First-principles data

crystal & space group & case & theory & remark & result \\
\hline
GaAl4Sb5 & R3m & (11-20) surface, 8.7 Å film & PBEsol & - & E$_{vac}$ − E$_{VBM}$ 4.82 eV \\
alpha-MgSO$_4$ & - & neutral Mg$_\text{S}$ center, 36-atom host supercell & PBEsol & doubtful: two programs disagree under PBEsol & largest on-site spin moment 0.821 μB \\